Computed values

compound; space group; functional; shortest H–Se bond length [angstrom]; shortest P–Se bond length [angstrom]; shortest Ag–Se bond length [angstrom]
AgPH2Se4; P1, #1; r²SCAN; 1.48; 2.15; 2.62